First-principles data

We ran SOGGA on Ru2Cu (I4/mmm) and found that its cell volume per atom is 12.8 Å³/atom.